amorphous InGaZnO4 cooled from the melt at 3 K/ps, O atom (bonded to 1 In and 2 Ga; 3.61 Å from the defect) at an O vacancy holding one H (charge -1; as H on metal; the missing O was bonded to 3 Ga; nearest metals Ga at 1.9 Å, Ga at 2.4 Å, Ga at 2.5 Å, Ga at 2.7 Å and Zn at 3.4 Å)
functional: HSE06 on r²SCAN geometries
remark: such values missed their lab check; a learned potential made the glass; it may ionize in a larger cell; metals trap two of the electrons, and in HSE06 such forms are almost never as stable as charge +1
C_Q (e²qQ/h) of ¹⁷O: 6.39 MHz